Simulation summary

- tetragonal IrO2 (space group No. 136), silver impurity atoms dissolved, chemical potentials bounded by the elemental phases or spontaneous vacancy formation, competing compounds not considered: r²SCAN (remark: this method missed its lab check; this route is in doubt) Q (V_Ir mechanism, equilibrium, Ir-rich, from the most stable site) 8.45 eV, Q (V_Ir mechanism, equilibrium, O-rich, from the most stable site) 5.59 eV
- individual Y atom on the (100) surface of Au: r2SCAN+rVV10 (remark: this method missed its lab check on barriers; the adatom is metastable, as it's lower once it enters or rearranges the surface) lowest hopping diffusion barrier 0.763 eV, exchange diffusion barrier with a surface atom 0.088 eV
- initially unpassivated silver (111) surface with hydrogen adsorbed to an areal density of 13.9 atoms/nm², removal of one surface atom as AgH(g), surface area of 0.86 nm² per cell: rev-vdW-DF2//r2SCAN+rVV10 (remark: not checked against measurements; an upper bound) energy cost of removal at the easiest site found, with any ligands abstracted from the surface 2.74 eV
- amorphous oxide of In and Zn in the atomic ratio 1:5, O atom (bonded to 5 Zn; 2.71 Å from the defect) at an O vacancy (charge 0; the missing O was bonded to 2 In and 2 Zn; nearest metals In at 1.5 Å, Zn at 2.0 Å, In at 2.5 Å, Zn at 2.5 Å and Zn at 3.3 Å): HSE06 on r2SCAN geometries (remark: such values missed their lab check; a learned potential made the glass; includes a lasting rearrangement of the glass) oxygen-17 quadrupolar coupling C_Q -2.11 MHz
- amorphous phase of In-Ga-Zn-O with 3:2:1 cation stoichiometry, O atom (bonded to 4 In at 2.07 to 2.32 Å), defect-free, melt-quenched sample 3: LAK on r2SCAN geometries (remark: such values missed their lab check; a learned potential made the glass) oxygen-17 quadrupolar coupling C_Q 2.54 MHz
- rhombohedral LaAlO3 (space group R-3c), vacancy of O, net spin 0 μB at charge +2 and 1 μB at charge +1: r²SCAN (remark: from an extrapolated curve; such barriers missed their lab check, and real ones can be far lower) classical barrier for electron capture at charge state +2 (configuration-coordinate diagram) 0.05 eV
- reaction Rh(Me-amd)(CO)2* → Rh(CO)2* + Me-amd* on Rh(111) precovered with 10.2 Si per nm², 1.57 nm² cell, Me-amd: N,N'-dimethylacetamidinate: r2SCAN+rVV10//rev-vdW-DF2 (remark: the same calculation in rev-vdW-DF2 missed its lab check on clean surfaces' barriers; the surface itself rearranges; the slab's lower magnetic state isn't used; it binds differently on the clean surface) transition-state energy relative to that on the clean surface, both referenced to the gas phase -0.09 eV
- wurtzite BeO (space group P63mc), interstitial K, in the lowest form on its migration path: HSE06 (remark: not checked against measurements) relaxation volume ΔV_rel of the +1 charge state, Fermi energy at the valence band edge 25.6 Å³, relaxation volume for q = +1, E_F at the CBM 33.6 Å³
- amorphous In-Ga oxide (In:Ga = 2:1), In atom (bonded to 5 O; to 6 O without the defect; 3.01 Å from the defect) at interstitial H (charge +1; as a hydroxyl; nearest metals In at 2.3 Å, Ga at 2.4 Å, Ga at 2.7 Å, In at 3.0 Å and In at 3.2 Å): r²SCAN (remark: such values missed their lab check, which had only other elements; a learned potential made the glass) C_Q (e²qQ/h) of ¹¹⁵In -200 MHz, η (EFG) 0.61
- O interstitial in low-density amorphous InGaZnO4 (5.53 g/cm³), at a site where it rests at charge 0 as a peroxide ion, with O bonded to Zn at 2.00 Å, In at 2.16 Å, and O bonded to Zn at 2.06 Å, Zn at 2.11 Å, In at 2.28 Å: DD-PBE0 (remark: a learned potential made the glass; not checked against measurements, and a related check on crystals missed; one site in one model; includes a lasting rearrangement of the glass) (0/-2) CTL below the CBM 1.37 eV, (0/-2) CTL above the VBM 2.31 eV
- ordered Hf0.5Zr0.5O2 (space group No. 7), (Al_Zr + La_Hf) complex, polar orthorhombic phase, Hf and Zr in alternate (001) planes, charge -1, spin 1/2, about C1 symmetry, nucleus: Zr with 7 O at 2.02 to 2.36 Å, 3.66 Å from the atom with the most spin: PBEsol on HSE06 geometries (remark: this charge is never the stable one; the isotropic part lacks core polarization) axial hyperfine parameter b of ⁹¹Zr (defined by A∥ = a + 2b) -1.43 MHz
- (101) face of α-cristobalite (SiO2) bearing 4.9 single silanols (≡Si–OH) per square nanometre, reaction O-ZrCl(OH)2* + H2O → O-Zr(OH)3* + HCl (co-reactant's ligand exchange; following O-H* + ZrCl4 → O-ZrCl3* + HCl and then O-ZrCl3* + H2O → O-ZrCl2(OH)* + HCl and then O-ZrCl2(OH)* + H2O → O-ZrCl(OH)2* + HCl; the grafted Zr is bonded to one O and one OH of the surface), in-plane supercell area of 1.63 nm²: r2SCAN+rVV10 (remark: the saddle may be that of another motion) saddle-point distance R(H···Cl) of the bond formed in the reaction 1.34 Å, saddle-point distance R(Zr···O) of the bond formed in the reaction 1.99 Å, TS bond length of the scissile O-H bond 1.60 Å, TS bond length of the scissile Zr-Cl bond 3.68 Å
- an extra O atom in amorphous WSi2, in one cell, at the highest saddle of the easiest endless path, with nearby atoms Si 1.71, Si 1.97, W 2.24 Å away, without zero-point energy: r²SCAN (remark: not checked against measurements; the glass itself settled at a site, which makes this unsure; the glass itself settled at a saddle, which makes this unsure; for H in metallic glasses such barriers are mostly above the measured ones; a learned potential made the glass) E_a for diffusion 2.47 eV
- amorphous phase of In-Ga-Zn-O with 3:1:1 cation stoichiometry, In atom (bonded to 5 O; 3.91 Å from the defect) at interstitial H (charge -1; as H on metal; nearest metals In at 1.8 Å, In at 1.9 Å, In at 3.1 Å, In at 3.3 Å and Ga at 3.4 Å): r²SCAN (remark: such values missed their lab check, which had only other elements; a learned potential made the glass; usually not the lowest form at this charge) C_Q (e²qQ/h) of ¹¹⁵In 248 MHz, η (EFG) 0.53
- an SnS-type monolayer of SnSiSe2 (Si and Se above, Sn and Se below), uniform polarization reversal at fixed lattice, s is the path length over all atoms: r2SCAN+rVV10 (remark: not checked against measurements) armchair component of the metal polar displacement at path length s = 0.3 Å 0.48 Å, armchair component of the metal polar displacement at path length s = 0.73 Å 0.18 Å, armchair component of the metal polar displacement at path length s = 1.04 Å 0.16 Å, armchair component of the metal polar displacement at path length s = 1.35 Å 0.11 Å, armchair component of the metal polar displacement at path length s = 1.71 Å 0.16 Å, armchair component of the metal polar displacement at path length s = 2.04 Å 0.06 Å
- w-AlN, (Li_Al + Y_Al) complex, charge -1, spin 1/2, about Cs symmetry, nucleus: N with 4 Al at 1.89 to 1.91 Å, 2.95 Å from the atom with the most spin, mean of 2 alike: PBEsol on HSE06 geometries isotropic hyperfine parameter A_iso of ¹⁴N 2.02 MHz, ¹⁴N anisotropic hyperfine constant b (A∥ = a + 2b) 1.74 MHz, ¹⁴N NQCC -0.16 MHz, net unpaired spin inside the atomic Voronoi polyhedron 0.032 electrons